Simulation summary

ThCr2Ge2 (I4/mmm, No. 139) was studied in r2SCAN (remark: metallic, and in good metals electrons carry most of the heat), where its B/G equals 1.73, its longitudinal elastic wave velocity (v_l) equals 4.76 km/s, its speed of sound (transverse waves) equals 2.72 km/s, its Debye sound velocity v_D equals 3.02 km/s, its θ_D equals 337 K and its κ_ph,min equals 0.80 W m-1 K-1. Y5Ru4Cu (P4/mmm, No. 123) was studied in r2SCAN (remark: metallic, and in good metals electrons carry most of the heat), where its B/G equals 2.33, its longitudinal elastic wave velocity (v_l) equals 4.64 km/s, its speed of sound (transverse waves) equals 2.43 km/s, its Debye sound velocity v_D equals 2.71 km/s, its θ_D equals 299 K and its κ_ph,min equals 0.72 W m-1 K-1. C18H20O8P2Pb (C2, No. 5) was studied in r²SCAN+rVV10, where its B/G equals 2.11, its longitudinal elastic wave velocity (v_l) equals 3.94 km/s, its speed of sound (transverse waves) equals 2.12 km/s, its Debye sound velocity v_D equals 2.37 km/s, its θ_D equals 331 K and its κ_ph,min equals 1.0 W m-1 K-1. Hf(SeO3)2 (P21/c, No. 14) was studied in r2SCAN, where its B/G equals 1.79, its longitudinal elastic wave velocity (v_l) equals 3.78 km/s, its speed of sound (transverse waves) equals 2.14 km/s, its Debye sound velocity v_D equals 2.38 km/s, its θ_D equals 283 K and its κ_ph,min equals 0.71 W m-1 K-1. Within r2SCAN, AgCrS2 (P63/mmc, No. 194) is found to have a B/G of 3.56, a longitudinal elastic wave velocity (v_l) of 4.73 km/s, a speed of sound (transverse waves) of 2.14 km/s, a Debye sound velocity v_D of 2.41 km/s, a θ_D of 266 K and a κ_ph,min of 0.69 W m-1 K-1. La2AuGa (Amm2, No. 38) was studied in r2SCAN (remark: metallic, and in good metals electrons carry most of the heat), where its B/G equals 3.95, its longitudinal elastic wave velocity (v_l) equals 3.07 km/s, its speed of sound (transverse waves) equals 1.34 km/s, its Debye sound velocity v_D equals 1.51 km/s, its θ_D equals 148 K and its κ_ph,min equals 0.35 W m-1 K-1. La4Al5Br2 (Cmmm, No. 65) was studied in r2SCAN (remark: metallic, and in good metals electrons carry most of the heat), where its B/G equals 1.42, its longitudinal elastic wave velocity (v_l) equals 4.59 km/s, its speed of sound (transverse waves) equals 2.77 km/s, its Debye sound velocity v_D equals 3.06 km/s, its θ_D equals 300 K and its κ_ph,min equals 0.61 W m-1 K-1. Zr6FeAl2 (P-62m) was studied in r2SCAN (remark: metallic, and in good metals electrons carry most of the heat), where its B/G equals 1.96, its longitudinal elastic wave velocity (v_l) equals 5.35 km/s, its speed of sound (transverse waves) equals 2.94 km/s, its Debye sound velocity v_D equals 3.28 km/s, its θ_D equals 358 K and its κ_ph,min equals 0.84 W m-1 K-1.